DFT results

Compound, System, Method, Remark, QCC C_Q for Zn-67 [MHz], Electric-field-gradient (EFG) asymmetry η
amorphous Ga-Zn oxide (Ga:Zn = 1:2), "Zn atom (bonded to 4 O; 3.43 Å from the defect) at interstitial H (charge +1; as a hydroxyl; nearest metals Zn at 2.2 Å, Ga at 2.5 Å, Zn at 2.5 Å, Zn at 2.9 Å and Ga at 3.0 Å)", r2SCAN meta-GGA, such values missed their lab check; a learned potential made the glass, 29.1, 0.64
amorphous In-Zn-O with In:Zn = 1:2, "Zn atom (neighbours O at 1.95, 1.97 and 1.98 Å; H at 1.65 Å; nearest metal In at 2.87 Å; 1.64 Å from the defect) at interstitial H (charge -1; as H on metal; nearest metals Zn at 1.6 Å, In at 2.2 Å, Zn at 2.4 Å, Zn at 3.1 Å and In at 3.3 Å)", r2SCAN meta-GGA, such values missed their lab check; a learned potential made the glass; usually not the lowest form at this charge, -12.4, 0.64